DFT results

Task: estimate the r²SCAN result for a (0001)-oriented surface of rhombohedral SnCdO3 (Cd-terminated, with 3 O beneath).
Answer: outer atoms move out from slab middle (Cd) -0.49 Å